First-principles data

| formula | space group | functional | result |
|---|---|---|---|
| orthorhombic Cs2BeCrSe4 | Fddd | r2SCAN+rVV10 | conduction-band density-of-states effective mass 4.0 m₀; effective DOS N_c (T = 300 K) 2e+20 cm^-3; energy offset of the next same-spin conduction band 0.00 eV; separation between E_c↑ and E_c↓ 1.09 eV; effective mass of a hole (m*_h) 3.3 m₀; hole density-of-states effective mass 3.0 m₀ |
| monoclinic K3FeSe3 | P21/c | r2SCAN+rVV10 | conduction-band density-of-states effective mass 14 m₀; effective DOS N_c (T = 300 K) 1.3e+21 cm^-3; energy offset of the next same-spin conduction band 0.00 eV; effective mass of a hole (m*_h) 11 m₀; hole density-of-states effective mass 7.4 m₀; effective density of states in the valence band at 300 K 5e+20 cm^-3 |
| tetragonal Mg30MnNbO32 | P4/mmm | r2SCAN+U | conduction-band density-of-states effective mass 0.31 m₀; effective DOS N_c (T = 300 K) 4.2e+18 cm^-3; energy offset of the next same-spin conduction band 1.01 eV; separation between E_c↑ and E_c↓ 0.02 eV; hole density-of-states effective mass 19 m₀; effective density of states in the valence band at 300 K 2.1e+21 cm^-3 |
| Tm2H4Se | R-3m | r²SCAN | conduction-band density-of-states effective mass 1.9 m₀; effective DOS N_c (T = 300 K) 6.5e+19 cm^-3; energy separation to the next conduction band 1.18 eV; effective mass of a hole (m*_h) 0.15 m₀; hole density-of-states effective mass 0.23 m₀; effective density of states in the valence band at 300 K 2.8e+18 cm^-3 |
| BiCuS2 | Pnma | r2SCAN+rVV10 | conduction-band density-of-states effective mass 1.9 m₀; effective DOS N_c (T = 300 K) 6.7e+19 cm^-3; energy separation to the next conduction band 0.00 eV; effective mass of a hole (m*_h) 2.3 m₀; hole density-of-states effective mass 3.4 m₀; effective density of states in the valence band at 300 K 1.6e+20 cm^-3 |
| Rb2BaO2 | P-3m1 | r2SCAN+rVV10 | conduction-band density-of-states effective mass 0.44 m₀; effective DOS N_c (T = 300 K) 7.4e+18 cm^-3; energy separation to the next conduction band 2.77 eV; effective mass of a hole (m*_h) 5.1 m₀; hole density-of-states effective mass 12 m₀; effective density of states in the valence band at 300 K 1e+21 cm^-3 |
| LiAgSe | Fddd | r²SCAN | conduction-band density-of-states effective mass 0.31 m₀; effective DOS N_c (T = 300 K) 4.4e+18 cm^-3; energy separation to the next conduction band 0.10 eV; effective mass of a hole (m*_h) 0.62 m₀; hole density-of-states effective mass 1.4 m₀; effective density of states in the valence band at 300 K 4.2e+19 cm^-3 |
| monoclinic La3Si2O7Cl3 | P21 | r²SCAN | conduction-band density-of-states effective mass 20 m₀; effective DOS N_c (T = 300 K) 2.2e+21 cm^-3; energy separation to the next conduction band 0.00 eV; effective mass of a hole (m*_h) 7.4 m₀; hole density-of-states effective mass 8.0 m₀; effective density of states in the valence band at 300 K 5.7e+20 cm^-3 |